Computed values

Q: What does GGA-PBEsol give for MoCr4 (I4/m)?
A: The elastic stiffness coefficient c33 is 499.7 GPa, the elastic stiffness coefficient c44 is 97.73 GPa, the Voigt-Reuss-Hill Poisson ratio ν_VRH is 0.309, the longitudinal sound velocity vl (polycrystalline) is 7.225 km/s, the S-wave velocity of the polycrystalline material is 3.795 km/s and the θD from elastic constants is 551.0 K.

Q: What does GGA-PBEsol give for Sc₂Hf₃N₄ (P3̄m1)?
A: The elastic stiffness coefficient c33 is 405.0 GPa, the elastic stiffness coefficient c44 is 88.09 GPa, the Voigt-Reuss-Hill Poisson ratio ν_VRH is 0.264, the longitudinal sound velocity vl (polycrystalline) is 6.053 km/s, the S-wave velocity of the polycrystalline material is 3.427 km/s and the θD from elastic constants is 488.6 K.